{"formula": "Li2ThBr2I4", "sg": "C2/m, monoclinic", "xc": "r²SCAN", "remark": "without LO-TO splitting", "highest-frequency Γ mode without LO–TO splitting [cm^-1]": 276}
{"formula": "RhSn", "sg": "P63/mmc, hexagonal", "xc": "r²SCAN", "remark": "without LO-TO splitting", "highest-frequency Γ mode without LO–TO splitting [cm^-1]": 206}
{"formula": "CdPbP2", "sg": "I-42d, tetragonal", "xc": "r²SCAN", "remark": "without LO-TO splitting", "highest-frequency Γ mode without LO–TO splitting [cm^-1]": 309}
{"formula": "AuPS2", "sg": "Pm, monoclinic", "case": "(100) biaxial strain, ε∥ = +2%, ε⊥ = 0", "xc": "r2SCAN+D3(BJ)", "remark": "without LO-TO splitting", "highest-frequency Γ mode without LO–TO splitting [cm^-1]": 585}